1. thermal atomic layer deposition of rhodium on Rh(100) from cyclopentadienylbis(ethylene)rhodium(I) with CH$_3$OH as the co-reactant, doses: 10 Pa for 2 s then 100 Pa for 10 s, with 5 s purges: a mean-field microkinetic model on optB88-vdW//rev-vdW-DF2 (worse than guessing on published processes) (remark: this model missed its lab check; the precursor already loosens a ligand as it lands; the model has no sink for the precursor's carbon, so any that stays limits growth; saturation is unsure, as dense layers rebuild the surface; no growth of Rh, with solid C favoured; that may be false, as this functional puts deposition too far uphill) net Rh growth per cycle at 100 °C 0.00 atoms/nm², net Rh growth per cycle at 200 °C 0.00 atoms/nm², net Rh growth per cycle at 300 °C 0.00 atoms/nm², net Rh growth per cycle at 400 °C 0.00 atoms/nm²